crystal & case & method & remark & enthalpy relative to the separated reactants at 298 K [kJ/mol] \\
\hline
TiClF$_3$···SiF(CH$_3$)$_3$ product complex formed by gas-phase ligand exchange between TiF$_4$ and SiCl(CH$_3$)$_3$ & calculated as a singlet & ωB97M-V//ωB97X-D3(BJ) & not checked against measurements & -43.7 \\
the reactant complex of the gas-phase abstraction Ir(EtCp)(CO)2 + H → Ir(cyclo[C(CH2CH2)CHCHCHCH])(CO)2 + H2 & doublet & ωB97M-V//ωB97X-D3(BJ) & not checked against measurements & -108.0 \\
the reactant complex of the gas-phase ligand exchange Ta((CH3)3CN)(N(CH3)2)3 + Al(CH3)2Cl → Ta((CH3)3CN)(N(CH3)2)2Cl + Al(N(CH3)2)(CH3)2 & singlet & ωB97M-V//ωB97X-D3(BJ) & not checked against measurements & -153.0 \\
pre-reactive complex for the protonolysis reaction Ga(CH$_3$)F$_2$ + HF → GaF$_3$ + CH$_4$ in the gas phase & calculated as a singlet & r2SCAN-D4//ωB97X-D3(BJ) & not checked against measurements & -53.5 \\
pre-reactive complex for gas-phase ligand exchange between WCl$_5$ and Ga(CH$_3$)$_3$ to form W(CH$_3$)Cl$_4$ and Ga(CH$_3$)$_2$Cl & multiplicity = 2 & PW6B95-D3(BJ)//ωB97X-D3(BJ) & not checked against measurements; strong spin-orbit coupling is left out & -25.3 \\
pre-reactive complex for the protonolysis reaction TiF$_4$ + CH$_3$SH → Ti(CH$_3$S)F$_3$ + HF in the gas phase & calculated as a singlet & r2SCAN-D4//ωB97X-D3(BJ) & not checked against measurements & -39.5 \\
the product complex of the gas-phase protolysis RuHCl(CO)3 + H2 → RuH2(CO)3 + HCl & singlet & ωB97M-V//ωB97X-D3(BJ) & not checked against measurements & 28.8 \\
reactant complex of the gas-phase oxygen transfer Cu(hfac) + N2O → CuO(hfac) + N2 & singlet; hfac: hexafluoroacetylacetonate & ωB97M-V//ωB97X-D3(BJ) & not checked against measurements & -63.0 \\
product complex of the gas-phase ligand exchange Ir(CH2CHCHCH2)Cp + Al(CH3)3 → Ir(CH2CHCHCH2)(CH3) + Al(CH3)2Cp & calculated as a singlet & PBE0-D3(BJ)//ωB97X-D3(BJ) & not checked against measurements & 16.6 \\
product complex of the gas-phase silylation Sc(Me-amd)3 + SiH4 → Sc(Me-amd)2(SiH3) + HMe-amd & singlet; HMe-amd: N,N'-dimethylacetamidine, Me-amd: N,N'-dimethylacetamidinate & PBE0-D3(BJ)//ωB97X-D3(BJ) & not checked against measurements & 50.8 \\
intermediate in the gas-phase ligand metathesis Ti(CH$_3$)$_3$Br + Al(CH$_3$)$_3$ → Ti(CH$_3$)$_4$ + Al(CH$_3$)$_2$Br & off-path singlet with both the original and the newly formed bonds & PW6B95-D3(BJ)//ωB97X-D3(BJ) & not checked against measurements & -38.3 \\
pre-reactive complex for the protonolysis reaction Nb(NH$_2$)$_3$F$_2$ + NH$_3$ → Nb(NH$_2$)$_4$F + HF in the gas phase & calculated as a singlet & ωB97M-V//ωB97X-D3(BJ) & not checked against measurements & -55.4 \\
the product complex of the gas-phase protolysis WH2Cp2 + PH3 → WH2(PH2)Cp + CpH & singlet & PBE0-D3(BJ)//ωB97X-D3(BJ) & not checked against measurements & 24.6 \\
pre-reactive complex for the protonolysis reaction Al(CH$_3$O)Cl$_2$ + CH$_3$OH → Al(CH$_3$O)$_2$Cl + HCl in the gas phase & calculated as a singlet & PBE0-D3(BJ)//ωB97X-D3(BJ) & not checked against measurements & -118.4 \\
the reactant complex of the gas-phase protolysis Rh(NH2)3F3 + NH3 → Rh(NH2)4F2 + HF & doublet & ωB97M-V//ωB97X-D3(BJ) & not checked against measurements; spin-contaminated & -52.8 \\
pre-reactive complex for gas-phase ligand exchange between Ta(CH$_3$)F$_4$ and Al(CH$_3$)$_3$ to form Ta(CH$_3$)$_2$F$_3$ and Al(CH$_3$)$_2$F & calculated as a singlet & r2SCAN-D4//ωB97X-D3(BJ) & not checked against measurements & -43.1 \\
product complex of the gas-phase ligand exchange In(CH3)3 + Al(N(CH3)2)3 → In(N(CH3)2)(CH3)2 + Al(N(CH3)2)2(CH3) & calculated as a singlet & r2SCAN-D4//ωB97X-D3(BJ) & not checked against measurements & -177.5 \\
reactant complex (RC) of Ti(CH$_3$CH(CH$_3$)O)4 + CH$_3$OH → Ti(CH$_3$CH(CH$_3$)O)3(CH$_3$O) + CH$_3$CH(CH$_3$)OH, a gas-phase protolysis & calculated as a singlet & r2SCAN-D4//ωB97X-D3(BJ) & not checked against measurements & -37.9 \\
the product complex of the gas-phase ligand exchange Al(CH3)2Cl + SnCl4 → Al(CH3)Cl2 + Sn(CH3)Cl3 & singlet & PBE0-D3(BJ)//ωB97X-D3(BJ) & not checked against measurements & -151.2 \\
product complex of the gas-phase abstraction Ni(tmeda)Cl2 + F → Ni(CH3N(CH3)CH2CHN(CH3)CH3)Cl2 + HF & doublet; tmeda: tetramethylethylenediamine & ωB97M-V//ωB97X-D3(BJ) & not checked against measurements; spin-contaminated & -233.2 \\
pre-reactive complex for the protonolysis reaction CuCl + CH$_3$CH$_2$OH → Cu(CH$_3$CH$_2$O) + HCl in the gas phase & calculated as a singlet & PW6B95-D3(BJ)//ωB97X-D3(BJ) & not checked against measurements & -119.2 \\
an intermediate of the gas-phase ligand exchange Sc(N(CH3)2)3 + AlCl3 → Sc(N(CH3)2)2Cl + Al(N(CH3)2)Cl2 & singlet, with both the old and the new bonds & PBE0-D3(BJ)//ωB97X-D3(BJ) & not checked against measurements & -272.2 \\
product complex of the gas-phase reaction Zr(N(CH3)2)4 + C6H5OH → Zr(OC6H5)(N(CH3)2)3 + HN(CH3)2 & singlet; second reactant: a molecular model of a phenolic hydroxyl; surface modeled: an oxidised carbon mask, or a resist & r2SCAN-D4//ωB97X-D3(BJ) & not checked against measurements & -146.5 \\
reactant-complex minimum on the gas-phase potential energy surface for the oxidative addition RhCl(CO)2 + Cl2 → RhCl3(CO)2 & S = 0 & PBE0-D3(BJ)//ωB97X-D3(BJ) & not checked against measurements & -65.3 \\
the reactant complex of the gas-phase oxidative addition IrCl3 + CH3OH → IrH(CH3O)Cl3 & triplet & PW6B95-D3(BJ)//ωB97X-D3(BJ) & not checked against measurements; strong spin-orbit coupling is left out & -116.0 \\
product complex of the gas-phase protolysis Ru(MeCp)2 + HI → Ru(MeCp)I + MeCpH & singlet; MeCpH: 1-methylcyclopentadiene & PW6B95-D3(BJ)//ωB97X-D3(BJ) & not checked against measurements & 9.4 \\
the reactant complex of the gas-phase protolysis SiF(OH)3 + H2O → Si(OH)4 + HF & singlet & ωB97M-V//ωB97X-D3(BJ) & not checked against measurements & -30.1 \\
an intermediate of the gas-phase ligand exchange VOCl3 + Al(C2H5)3 → VO(C2H5)Cl2 + Al(C2H5)2Cl & singlet, whose only reacting bonds are the old V-Cl and the new V-C & PW6B95-D3(BJ)//ωB97X-D3(BJ) & not checked against measurements & -62.4 \\
the reactant complex of the gas-phase protolysis WOF4 + HN(CH3)2 → WO(N(CH3)2)F3 + HF & singlet & PW6B95-D3(BJ)//ωB97X-D3(BJ) & not checked against measurements & -117.7 \\
intermediate in the gas-phase ligand metathesis WOF$_4$ + Al(CH$_3$)$_2$Cl → WOClF$_3$ + Al(CH$_3$)$_2$F & singlet spin state, old bonds retained alongside the new & PW6B95-D3(BJ)//ωB97X-D3(BJ) & not checked against measurements & -105.4 \\
reactant complex of the gas-phase abstraction Co(Me-amd)2 + CH3 → Co(CH3NC(CH3)NCH2)(Me-amd) + CH4 & triplet; Me-amd: N,N'-dimethylacetamidinate & PW6B95-D3(BJ)//ωB97X-D3(BJ) & not checked against measurements & -72.8 \\
product complex of the gas-phase silylation Cu(dmap)2 + SiHCl3 → Cu(SiCl3)(dmap) + Hdmap & doublet; Hdmap: 1-dimethylamino-2-propanol, dmap: 1-dimethylamino-2-propoxide & PW6B95-D3(BJ)//ωB97X-D3(BJ) & not checked against measurements & -35.4 \\